Calculated properties

Formula  Space group  Case  Theory  Remark  Result
the gas-phase protolysis Ti(NH2)2F2 + NH3 → Ti(NH2)3F + HF  -  -  PBE0-D3(BJ)//ωB97X-D3(BJ)  the same calculation in ωB97M-V missed its lab check on transition metals' reaction enthalpies  298 K reaction enthalpy 102.5 kJ mol⁻¹
cubic triniobium aluminide  #223  free-standing 0.45 nm diameter [111] nanowire, modeled as a periodic Al₂Nb₆ cell of 8 atoms  r2SCAN  partly reconstructed from the ideal cut; magnetic here, unlike the bulk, perhaps spuriously; functionals differ widely on its moments; another spin state competes; another spin state is nearly tied, and may conduct very differently  Fermi-level density of states D(E_F) after broadening (E_F lying in the energy gap) 0.0340 states/(eV atom)
thermal-mode ALD Co on Co(0001) (precursor: Co(CH₂CHCH₂)(CO)₃, co-reactant: H₂O₂)  -  doses: 10 Pa for 2 s then 100 Pa for 10 s, with 5 s purges  a mean-field microkinetic model on RPBE//rev-vdW-DF2 (worse than guessing on published processes)  this model missed its lab check; the model has no sink for the precursor's carbon, so any that stays limits growth; saturation is unsure, as dense layers rebuild the surface; no growth of Co, with solid C favoured; that may be false, as this functional puts deposition too far uphill  net Co loading per cycle at T = 100 °C 0.0054 atoms/nm²; net Co loading per cycle at T = 200 °C 0.041 atoms/nm²
the reaction C6H6* → cyclo[CCHCHCHCHCH]* + H* on Rh(100)  -  -  rev-vdW-DF2  this method missed its lab check  E_a from the adsorbed reactant 1.38 eV; E_TS relative to the gas-phase reactant -1.53 eV
amorphous In-Zn mixed oxide with a molar In-to-Zn ratio of 1:3  -  O atom (bonded to 3 In and 2 Zn; to 2 In and 2 Zn without the defect; 3.72 Å from the defect) at an O vacancy with one H 3.4 Å away (charge -1; as H on metal; the missing O was bonded to 3 In and 1 Zn; the metals nearest to the vacant site are In at 1.7 Å, Zn at 2.0 Å, Zn at 2.2 Å, Zn at 2.7 Å and Zn at 3.0 Å)  r2SCAN  not checked against measurements; a learned potential made the glass; it may ionize in a larger cell; metals trap two of the electrons, and in HSE06 such forms are almost never as stable as charge +1; without the cell's charged background, about 0.2 eV higher per unit of positive charge; with the core hole its sign may differ  O 1s binding energy shift in the initial-state approximation, relative to the O mean in the pristine film -0.20 eV; initial-state ΔBE(O 1s) vs. the same atom without the defect -0.08 eV
β-silicon nitride  -  complex of a Mg substitutional on Si and a B substitutional on Si, charge -2, spin 1/2, about Cs symmetry, nucleus: N with 1 B at 1.60 Å and 2 Si at 1.72 to 1.73 Å, 2.52 Å from the atom with the most spin, mean of 2 alike  HSE06  -  principal component of A(¹⁴N) with the smallest absolute value 5.33 MHz; ¹⁴N principal hyperfine coupling constant (middle by magnitude) 5.37 MHz; largest-magnitude principal value of the ¹⁴N hyperfine tensor 11.8 MHz; part of the ¹⁴N hyperfine constant a_iso due to core-electron spin polarization -1.84 MHz
tetragonal MgZnSe₂  #115  Ge substitutional on Se, atomically ordered alloy  r2SCAN+rVV10  the spin is unsure; a lower state may be missing  unpaired electron count at charge +4 0.0
orthorhombic nickel monosilicide  #62  As-C pair (As on Si's site and C off-centre on a vacant Ni site), MnP prototype, 96-site cell, d_pair = 3.09 Å, d_sites = 2.39 Å, no host atom neighboring both defects, C adjacent to 4 Si + 1 Ni  r2SCAN  -  d_min(C-Si) 1.89 Å; offset Δr(C) from the lattice site 0.91 Å
low-cristobalite SiO₂(101) with 4.9 single silanol groups per square nanometre  -  reaction O-Ga(NMe2)2* + H → O-Ga(NMe2)(NMeCH2)* + H2 (hydrogen abstraction by a radical; following O-H* + Ga(NMe2)3 → O-Ga(NMe2)2* + HNMe2; the grafted Ga is bonded to one O and one OH of the surface), surface supercell of 1.63 nm²  ωB97M-V//r2SCAN+rVV10  not checked against measurements; includes a rearrangement after desorption  desorption energy of the gas-phase product -0.07 eV
an O vacancy with added Cl near the interface of orthorhombic HfO2(100) on amorphous SiO2  -  0.3 Å into the orthorhombic HfO2 from interface 1  HSE06  one site in one model  total spin magnetization in charge state 0 1 μB; shortest bond length of the Cl atom, to Hf, charge state 0 2.456 Å; Q(Cl) from IAO analysis, charge state 0 -0.23 e; largest local magnetic moment by Hirshfeld analysis, on Si, charge state 0 0.56 μB
Y at the Σ7 (21-30)[0001] symmetric tilt grain boundary in hcp Ru  -  substituting for Ru 2.7 Å from the boundary plane, one solute atom per 0.61 nm²  r2SCAN  this method missed its lab check  segregation energy relative to a substitutional site in bulk Ru (negative = favorable segregation) -2.36 eV
H:Si₀.₅Ge₀.₅(100)-2×1 with both atoms of every dimer singly H-terminated  -  band of the N-C stretch of CH3 bonded to N (mixed with the C-C stretch of CH3 bonded to C; 3 modes per cell) at the reacting site after the step Si-H* + Hf(NEtMe)4 → Si-Hf(NEtMe)3* + HNEtMe, simulation cell of 1.2 nm²  r2SCAN+rVV10  one random arrangement of the alloy; the product may have lower forms  harmonic vibrational frequency (intensity-weighted average) 990 1/cm
clean C54-TiSi₂(001)  -  surface Ti atom (bonded to 7 Si, and to N of the adsorbate; 0.2 Å above the adsorbate-free surface's top heavy atom) beside intact adsorbed ZrCp(NMe2)3, adsorbed at an areal density of 0.64/nm²  RPBE ΔSCF on r2SCAN+rVV10 geometries  its lab check passed, but had no case like this; the thin slab distorts; the surface is metastable, as it has a lower form; its calibration, in a metal, may not carry over; at best metastable, as a reacted form is lower  E_B(Ti 2p3/2) (E_F = 0, calibrated to one experimental line) 454.11 eV
the gas-phase oxidative addition CuCp + SiH2Cl2 → CuH(SiHCl2)Cp  -  -  transition-state theory with Eckart tunneling on ωB97M-V//ωB97X-D3(BJ)  this method missed its lab check on rates; part of the path wasn't followed, so the barrier may be higher; needs a change of spin, so may be far slower; may be far slower at low pressure; a path in another spin may be far faster  log10 of the triplet-channel high-pressure limiting rate coefficient in cm³ molecule⁻¹ s⁻¹ at 100 °C -38.2; log10 of the triplet-channel high-pressure limiting rate coefficient in cm³ molecule⁻¹ s⁻¹ at 200 °C -32.9; log10 of the triplet-channel high-pressure limiting rate coefficient in cm³ molecule⁻¹ s⁻¹ at 300 °C -29.4; log10 of the triplet-channel high-pressure limiting rate coefficient in cm³ molecule⁻¹ s⁻¹ at 400 °C -26.9
bare Cu(100) surface  -  ordered monolayer of the amine C6H7N (R-NH2 → RNH2*, R = phenyl), 5.26 molecules per square nanometre, with 2 in the computational cell  optB88-vdW on rev-vdW-DF2 geometries  this kind of calculation missed its lab check; such changes were mostly too negative; noisy by about 0.05 eV; not every molecule is bonded to the surface  change in work function after coating (Δφ) -1.54 eV
HZO  #7  complex of a H interstitial defect and a W substitutional on Hf, polar orthorhombic phase, Hf and Zr in alternate (001) planes, charge -1, spin 1, about C1 symmetry, nucleus: O with 1 Hf at 2.03 Å and 2 Zr at 2.03 to 2.13 Å, 2.93 Å from the atom with the most spin  PBEsol on HSE06 geometries  -  ¹⁷O isotropic hyperfine coupling constant -6.15 MHz; uniaxial hyperfine constant b of the oxygen-17 nucleus (A∥ = a + 2b) -0.70 MHz; quadrupolar coupling constant χ of oxygen-17 0.86 MHz; net unpaired spin inside the atomic Voronoi polyhedron 0.017 electrons
gaseous SnH3(tBu)  -  name: (tert-butyl)trihydridotin  binary-encounter-Bethe (BEB) theory on G0W0 levels//ωB97X-D3(BJ)  not checked against measurements  electron-impact total ionization cross section (TICS) at 10 eV 0.0840 Å²; electron-impact total ionization cross section (TICS) at 12 eV 0.573 Å²; electron-impact total ionization cross section (TICS) at 15 eV 2.63 Å²; electron-impact total ionization cross section (TICS) at 20 eV 6.89 Å²; electron-impact total ionization cross section (TICS) at 30 eV 12.6 Å²; electron-impact total ionization cross section (TICS) at 50 eV 16.7 Å²
Si dangling bond (three O back bonds) near the SiO₂/Si(001) interface (model 3)  -  3.6 Å into the amorphous SiO2 from interface 2, total charge 0, reaction: Si• + H2O → Si-OH + H  r2SCAN + transition-state theory with a kT/h prefactor  one path at one site in one model; the bonds that change differ from those named; the products have a lower arrangement; not checked against measurements  log10 of the backward rate constant in s⁻¹, including ZPE correction, at 125 °C 4.1; log10 of the backward rate constant in s⁻¹, including ZPE correction, at 400 °C 7.9
bare Au(111)  -  ordered monolayer of the thiol C6H5F9S (R-SH → RS* + ½ H2, R = 1H,1H,2H,2H-perfluorohexyl), 2.75 molecules per nm², 1 per cell  r2SCAN+rVV10 on rev-vdW-DF2 geometries  not checked against measurements; without the metal adatoms that real thiolates bind; without the herringbone reconstruction  per-molecule reaction energy ΔE_r (from the uncoated surface and gaseous reactant, ΔE_r < 0 favorable) -1.22 eV
InF₃ (011̄2) surface  -  reaction In(tfac)* + 2 F* → In vacancy + InF2(tfac)(g) (tfac = trifluoroacetylacetonate) at a top In atom (originally bonded to 6 F), cell area 1.17 nm²  r2SCAN+rVV10  not checked against measurements  desorption energy (E_des) of the etch product 4.63 eV
the gas-phase dissociative ionization e⁻ + WCl5(py) → WCl5⁺ + pyridine + 2 e⁻  -  py: pyridine  PBE0-D3(BJ)//ωB97X-D3(BJ)  not checked against measurements  minimum energy thermochemically required for the reaction at 0 K 9.85 eV
rutile GeO2  P42/mnm  Be on Ge's site  r2SCAN with HSE06 band edges  a further charge may be stable  highest stable defect charge state 0.00 e; lower limit of the stable charge states -2 e
bare W(110) surface  -  ordered monolayer of the amine C6H7N (R-NH2 → RNH2*, R = phenyl), 3.54 molecules per square nanometre, with 1 in the computational cell  rev-vdW-DF2  a ring has leant over, and binds through its carbons  average number of bonds between adsorbate and surface, N_b 6 per molecule; bond length ⟨r(C_mol–W_surf)⟩ 2.39 Å
diffusion of the interstitial N in bulk NiAl  -  -  rev-vdW-DF2  the same calculation in r2SCAN missed its lab check  barrier to migration 0.46 eV